DD-r2SCANH with spin-orbit coupling gives Ta2SbO6F (Imma) a calculated VBM–CBM gap of 3.76 eV. r2SCAN meta-GGA predicts that a (10-11)-oriented BaPd3Sn2 surface (P6mm) has a surface formation energy of 0.67 J m⁻². Boltzmann equation in r2SCAN+U gives Mg4VO5 (I4/m) (remark: without scattering by spins) a κ_lat anisotropy (most conductive over least conductive direction) at T = 300 K calculated with r2SCAN+U of 1.04, a smallest eigenvalue of the κ_lat tensor (r2SCAN+U, T = 300 K) of 33.13 W/(m K) and an average lattice thermal conductivity at 300 K from the Boltzmann transport equation with r2SCAN+U of 33.58 W/(m K). r2SCAN meta-GGA predicts that Zr2MoIn (Fm-3m) has a K0 of 134 GPa. HSE06 hybrid DFT gives AgCo4InSe8 (F-43m) a calculated Eg (direct) of 1.55 eV. r2SCAN meta-GGA gives YCu4Zn8 (I4/mmm) a density of 7.78 g/cm^3, an E_compound − E_competing phases of 14 meV per atom, a crystal binding energy relative to isolated atoms of 2.65 eV/atom and a total density of states (TDOS) at EF of 0.41 per eV per atom. Boltzmann equation in the hybrid HSE06 gives CuBTeSe (Cc) a HSE06 BTE fraction of phonon thermal conductivity arising from intermode tunneling at 300 K of 1.62 %, a lattice thermal conductivity anisotropy ratio κ_max/κ_min at 300 K (BTE, HSE06) of 1.11, a smallest principal value of the HSE06 BTE lattice thermal conductivity tensor at 300 K of 6.86 W/(m K), an average fractional linewidth Γ/ω at T = 300 K from the HSE06 phonon BTE of 1.34 % and a κl,avg (HSE06, T = 300 K) of 7.14 W/(m K). r2SCAN meta-GGA predicts that La2AlTe (Cmcm) (remark: the magnetic order is undecided) has a magnetization M of 0.06 μB/atom. r2SCAN+rVV10 predicts that a (010)-oriented Sr2Si5N8 surface (Cc) has a surface formation energy of 1.96 J m⁻². Boltzmann equation in r2SCAN gives Y2SnSe (I4_1/amd) (remark: without scattering by electrons; metallic, and in good metals electrons carry most of the heat; the lattice part leaves out scattering by electrons, so may be too high) a max-to-min anisotropy ratio of the phonon thermal conductivity at 300 K from r²SCAN BTE calculations of 1.62, a lattice thermal conductivity along the least conductive direction at 300 K (BTE, r2SCAN) of 8.28 W/(m K) and an average κL (r2SCAN, 300 K) of 11.69 W/(m K). first-order quasi-harmonic phonons in HSE06 (with r2SCAN's k-mesh correction) predicts that NaHf4N5 (Immm) has a vibrationally corrected HSE06 volume V at T = 300 K of 11.81 Å3/atom and a HSE06 share of the thermal expansion from γ > 0 modes offset by γ < 0 modes at 300 K of 0.00 %. HSE06 hybrid DFT predicts that LiLaTe2 (R-3m) has a calculated VBM–CBM gap of 1.68 eV. r2SCAN meta-GGA predicts that Na6MgCl8 Suzuki phase has a density of 2.13 g/cm^3, an E_compound − E_competing phases of -5 meV per atom and a crystal binding energy relative to isolated atoms of 3.35 eV/atom. r2SCAN meta-GGA predicts that a (112)-oriented Ta2Be surface (I4/mcm) has a work function φ of 3.95 eV. HSE06 hybrid DFT predicts that SrAl4O7 (C2/c) has a calculated VBM–CBM gap of 5.54 eV. In the lab, SrAl4O7 (C2/c) shows an optical gap of 5.11 eV (powder, doped with 15% Dy3+, combustion synthesis, UV absorption). anisotropic Eliashberg theory in r2SCAN gives Zr6C2N (C2/m) (spin-orbit: if heavy) a Tc (anisotropic Eliashberg, r2SCAN, any SOC correction included) of 3.8 K. r2SCAN+U predicts that NiSb2O4 (P42/mbc) has a Λ50 (r2SCAN+U phonon BTE, 300 K) of 23.4 nm and a relative weight of four-phonon processes in the scattering of heat-conducting phonons at 300 K (r2SCAN+U Boltzmann transport) of 20.0 %. r2SCAN meta-GGA predicts that B1 YN has a magnetization M of 0.00 μB/atom. r2SCAN meta-GGA predicts that a (102)-oriented Li2SrAg2 surface (P4/mmm) has a work function φ of 2.88 eV. r2SCAN meta-GGA predicts that ordered GeSe0.5S0.5 (P2_1/m) has a G of 14 GPa and a Young's modulus of elasticity of 35 GPa. r2SCAN+rVV10 gives a (110)-oriented Ba3Pb2(BO3)3Cl surface (C222_1) a surface formation energy of 0.87 J m⁻². r2SCAN+rVV10 gives Hg3ZrTe2Cl6 (P2_1/c) a density of 5.53 g/cm^3, an E_compound − E_competing phases of -44 meV per atom and a crystal binding energy relative to isolated atoms of 3.02 eV/atom. r2SCAN+rVV10 gives Cu2CdSnTe2S2 (C2) an αV/3 at 300 K (r2SCAN, full QHA) of 8.8 ppm/K and a degree of cancellation of the positive thermal expansivity contribution by negative-γ phonon modes at T = 300 K (r2SCAN meta-GGA) of 22 %. r2SCAN meta-GGA predicts that MnVS3 (P2_1/m) has a spectral bandwidth of optical hyperbolicity of 0.00 eV, a chroma of 3, a perceptual lightness L* of 64, an a* of 3, a CIELAB yellow-blue coordinate b* of -2 and a minimum plasma energy over polarizations of 0.69 eV. r2SCAN meta-GGA predicts that NaMg4Ag5 (P4/mmm) has a ΔHf of -0.15 eV/atom. r2SCAN meta-GGA gives YTa3O9 (P2_1/m) an ε_elec from r2SCAN of 4.83. r2SCAN+rVV10 gives a (11-1)-oriented Sr5Ti2N6 surface (C2/c) a VBM depth below vacuum of 2.43 eV. r2SCANh predicts that LuMoO4 (P2/c) (spin polarization neglected) has a calculated VBM–CBM gap of 0.00 eV. r2SCAN meta-GGA gives Tb2Rh4In3 (Cmce) a volume per atom of 19.5 Å3/atom. r2SCAN meta-GGA gives Nb4NiSi (P4/mcc) an intermediate principal plasma energy normalized to the largest of 0.66, a flat-surface absorptance averaged over the solar spectrum of 39 %, a luminous transmittance in daylight (10 nm film) of 15.3 %, a Q_LSP (−ε′/ε″) at 555 nm of 0.08, a reflectivity at 555 nm of 60 % and a polarization contrast in reflectance at 555 nm of 7 points. HSE06 hybrid DFT gives Co3O2(BO3) (Pbam) a calculated Eg (direct) of 2.97 eV, a density of 5.43 g/cm^3 and an E_compound − E_competing phases of 55 meV per atom. r2SCAN with independent particles and HSE06's gap, where absorption reaches 1 per μm predicts that Na5AsSe4Br2 (Amm2) (remark: 0.58 eV above the gap) has a photon energy at which the absorption coefficient reaches 1 μm⁻¹ of 2.76 eV.